DFT results

[r2SCAN+rVV10] unsupported (001) nanosheet comprising 6 cationic layers of antipolar Pbca-Hf0.5Zr0.5O2, indices for lattice parameters 10.0, 5.2 and 5.1 Å, cation planes alternately Hf and Zr, ε_biaxial = -3%, pristine surfaces (remark: not checked against measurements; it may have no barrier to the lower form; only metastable): diagonal component of the surface stress tensor along the 5.08 Å cell edge (tension positive) = 3.69 N/m, transverse surface stress (90° to the 5.08 Å cell axis, tensile > 0) = 3.49 N/m, magnitude of the surface shear stress along the 5.08 Å cell edge = 0.01 N/m